Computed values

When an O atom (in OH; bonded to H, and to Si of the surface; accepting an H bond from O) of reacted O3 (split into OH (with H from the slab, on Si) and HO2 (with H from the slab, on Si)) on α-cristobalite SiO2(101) surface carrying 4.9 Si-H per nm² (0.61 nm⁻² coverage) is calculated with HSE06 ΔSCF on r2SCAN+rVV10 geometries (remark: not checked against measurements; other products may be lower), the ΔBE(O 1s) vs. O bonded to O in O3(g) is -3.09 eV.